niobium carbide Nb₈C [P2₁/m] / r²SCAN / formation energy per atom -0.17 eV/atom
scandium tin nitride Sc₂Sn₃N₄ [P2₁/m] / r2SCAN+rVV10 / formation energy per atom -0.90 eV/atom
CuCr2O4 [I41/amd] / r2SCAN+U / formation energy per atom -1.92 eV/atom; vs observed: formation enthalpy -1293 kJ/mol (298 K)
Sb₃Sc₂Si₅ [P1̄] / r2SCAN+rVV10 / formation energy per atom -0.35 eV/atom
CaNb4Pd2 [I4/mmm] / r²SCAN / formation energy per atom -0.24 eV/atom
Na4UO2(CO3)3 [Cc] / HSE06 / formation energy per atom -2.12 eV/atom
ruthenium tungsten oxide Ru₂WO₇ [P2₁] / r2SCAN+rVV10 / formation energy per atom -1.64 eV/atom
Fr2AgGaF6 [Fm-3m] / HSEsol / formation energy per atom -2.54 eV/atom
NaF3 [R-3m] / r²SCAN / formation energy per atom -1.46 eV/atom
BaSrTiF6 [C2/m] / r2SCAN+U / formation energy per atom -3.88 eV/atom
iridium tantalum oxide IrTaO₅ [P2₁/c] / r2SCAN+rVV10 / formation energy per atom -1.94 eV/atom
Zr5B4 [Pmmm] / r²SCAN / formation energy per atom -0.66 eV/atom
CoThCl6 [C2/c] / r2SCAN+U / formation energy per atom -1.96 eV/atom
MnPdSb6 [Pn-3] / r2SCAN+rVV10 / formation energy per atom -0.15 eV/atom
Co₂Fe₆O₂₀PV₃ [C2] / r2SCAN+U / formation energy per atom -1.94 eV/atom
As₂NiS₄ [C2/m] / r2SCAN+rVV10 / formation energy per atom -0.24 eV/atom
Ni2GeTe5 [P-3m1] / r2SCAN+rVV10 / formation energy per atom -0.18 eV/atom
strontium yttrium bismuth selenide Sr₂YBiSe₅ [P1̄] / r²SCAN / formation energy per atom -1.78 eV/atom
zinc oxide Zn₂O [R3̄m] / r²SCAN / formation energy per atom -0.83 eV/atom
calcium magnesium manganese nitride CaMgMnN₂ [P3̄m1] / r²SCAN / formation energy per atom -0.85 eV/atom
La-Pt-Au compound LaPtAu [P6̄2m] / r²SCAN / formation energy per atom -0.92 eV/atom
barium aluminum tungsten nitride Ba₃AlWN₅ [P2₁/c] / r²SCAN / formation energy per atom -1.21 eV/atom
magnesium molybdenum nitride Mg₃MoN₄ [C2/m] / r²SCAN / formation energy per atom -0.76 eV/atom
VZnC [C2/m] / r²SCAN / formation energy per atom -0.33 eV/atom
MnGeSi2N5 [Cm] / r²SCAN / formation energy per atom -0.63 eV/atom
Hf-Zn compound HfZn₃ [Pm3̄m] / r²SCAN / formation energy per atom -0.22 eV/atom
Fe₂O₅SiSr [P2₁2₁2₁] / r2SCAN+U / formation energy per atom -2.41 eV/atom
scandium tantalum nitride Sc₂Ta₂N [C2/m] / r²SCAN / formation energy per atom -0.84 eV/atom
lutetium indium phosphide Lu₂In₃P₅ [P2₁/c] / r2SCAN+rVV10 / formation energy per atom -0.86 eV/atom
GeNi₃O₅ [P2₁] / r2SCAN+U / formation energy per atom -1.34 eV/atom
Ti3(CN2)4 [P63/mmc] / r²SCAN / formation energy per atom -0.51 eV/atom
Nb-Mn-Pd compound Nb₇Mn₄Pd₂ [C2/m] / r²SCAN / formation energy per atom -0.10 eV/atom